Simulation summary

tetragonal MgGa2SiP4 (space group #121) by the Wannier-Mott model (on r2SCAN's masses and permittivity) (remark: by the Wannier-Mott model) -> calculated excitonic binding energy entering the optical bandgap 0.04 eV
orthorhombic ordered Sr0.75Ca0.25Se (space group #65) by the Wannier-Mott model (on r2SCAN's masses and permittivity) (remark: by the Wannier-Mott model) -> calculated excitonic binding energy entering the optical bandgap 0.12 eV